Simulation summary

We ran scalar-relativistic MP2 on an isolated pair of neutral Ru and Re atoms (lowest electronic state found, head-on collision, by centre-of-mass energy) (remark: not checked against measurements; lacks spin-orbit coupling, which matters here; far from CCSD(T), as second order isn't enough) and found that its internuclear separation at closest approach for E = 10 eV is 1.512 angstrom. We ran scalar-relativistic CCSD(T) on a two-atom system of uncharged Be and V in free space (lowest electronic state found, head-on collision, by centre-of-mass energy) (remark: not checked against measurements; less sure, as one determinant describes the pair poorly) and found that its internuclear separation at closest approach for E = 10 eV is 1.161 angstrom. When an isolated pair of neutral V and Ga atoms (lowest electronic state found, head-on collision, by centre-of-mass energy) is calculated with scalar-relativistic ωB97M-V (remark: not checked against measurements), the internuclear separation at closest approach for E = 1 eV is 1.915 angstrom, the internuclear separation at closest approach for E = 3 eV is 1.772 angstrom, the internuclear separation at closest approach for E = 10 eV is 1.524 angstrom, the internuclear separation at closest approach for E = 30 eV is 1.262 angstrom, the internuclear separation at closest approach for E = 100 eV is 0.990 angstrom and the internuclear separation at closest approach for E = 300 eV is 0.746 angstrom. When a two-atom system of uncharged Co and Rh in free space (lowest electronic state found, head-on collision, by centre-of-mass energy) is calculated with scalar-relativistic LDA (remark: not checked against measurements), the internuclear separation at closest approach for E = 1 eV is 1.555 angstrom, the internuclear separation at closest approach for E = 3 eV is 1.504 angstrom, the internuclear separation at closest approach for E = 10 eV is 1.389 angstrom, the internuclear separation at closest approach for E = 30 eV is 1.228 angstrom, the internuclear separation at closest approach for E = 100 eV is 1.011 angstrom and the internuclear separation at closest approach for E = 300 eV is 0.804 angstrom. We ran scalar-relativistic CCSD(T) on a two-atom system of uncharged Xe and Pb in free space (lowest electronic state found, head-on collision, by centre-of-mass energy) (remark: not checked against measurements; lacks spin-orbit coupling, which matters here) and found that its internuclear separation at closest approach for E = 1 eV is 2.632 angstrom, its internuclear separation at closest approach for E = 3 eV is 2.355 angstrom, its internuclear separation at closest approach for E = 10 eV is 2.013 angstrom, its internuclear separation at closest approach for E = 30 eV is 1.687 angstrom and its internuclear separation at closest approach for E = 100 eV is 1.342 angstrom. When an isolated pair of neutral B and Sn atoms (lowest electronic state found, head-on collision, by centre-of-mass energy) is calculated with scalar-relativistic PBE0 (remark: not checked against measurements), the internuclear separation at closest approach for E = 1 eV is 1.627 angstrom, the internuclear separation at closest approach for E = 3 eV is 1.533 angstrom, the internuclear separation at closest approach for E = 10 eV is 1.345 angstrom, the internuclear separation at closest approach for E = 30 eV is 1.105 angstrom, the internuclear separation at closest approach for E = 100 eV is 0.828 angstrom and the internuclear separation at closest approach for E = 300 eV is 0.612 angstrom. We ran scalar-relativistic Hartree-Fock on a two-atom system of uncharged Ni and Ga in free space (lowest electronic state found, head-on collision, by centre-of-mass energy) (remark: not checked against measurements) and found that its internuclear separation at closest approach for E = 3 eV is 1.872 angstrom, its internuclear separation at closest approach for E = 10 eV is 1.531 angstrom, its internuclear separation at closest approach for E = 30 eV is 1.263 angstrom, its internuclear separation at closest approach for E = 100 eV is 0.997 angstrom, its internuclear separation at closest approach for E = 300 eV is 0.773 angstrom and its internuclear separation at closest approach for E = 1000 eV is 0.546 angstrom. When an isolated pair of neutral Cs and Hf atoms (lowest electronic state found, head-on collision, by centre-of-mass energy) is calculated with scalar-relativistic r2SCAN (remark: not checked against measurements), the internuclear separation at closest approach for E = 300 eV is 1.008 angstrom, the internuclear separation at closest approach for E = 1000 eV is 0.749 angstrom and the internuclear separation at closest approach for E = 3000 eV is 0.552 angstrom. When an isolated pair of neutral Cd and Bi atoms (lowest electronic state found, head-on collision, by centre-of-mass energy) is calculated with scalar-relativistic CCSD(T) (remark: not checked against measurements; lacks spin-orbit coupling, which matters here), the internuclear separation at closest approach for E = 1 eV is 2.399 angstrom, the internuclear separation at closest approach for E = 3 eV is 2.126 angstrom, the internuclear separation at closest approach for E = 10 eV is 1.840 angstrom, the internuclear separation at closest approach for E = 30 eV is 1.575 angstrom and the internuclear separation at closest approach for E = 100 eV is 1.290 angstrom. We ran scalar-relativistic PBE0 on a two-atom system of uncharged He and W in free space (lowest electronic state found, head-on collision, by centre-of-mass energy) (remark: not checked against measurements) and found that its internuclear separation at closest approach for E = 300 eV is 0.4719 angstrom, its internuclear separation at closest approach for E = 1000 eV is 0.2976 angstrom and its internuclear separation at closest approach for E = 3000 eV is 0.1829 angstrom. We ran scalar-relativistic CCSD(T) on an isolated pair of neutral Cl and Ba atoms (lowest electronic state found, head-on collision, by centre-of-mass energy) (remark: not checked against measurements) and found that its internuclear separation at closest approach for E = 1000 eV is 0.593 angstrom and its internuclear separation at closest approach for E = 3000 eV is 0.4019 angstrom. We ran scalar-relativistic Hartree-Fock on a two-atom system of uncharged H and Mo in free space (lowest electronic state found, head-on collision, by centre-of-mass energy) (remark: not checked against measurements) and found that its internuclear separation at closest approach for E = 1 eV is 1.297 angstrom, its internuclear separation at closest approach for E = 3 eV is 1.178 angstrom, its internuclear separation at closest approach for E = 10 eV is 0.971 angstrom, its internuclear separation at closest approach for E = 30 eV is 0.748 angstrom, its internuclear separation at closest approach for E = 100 eV is 0.522 angstrom and its internuclear separation at closest approach for E = 300 eV is 0.3393 angstrom.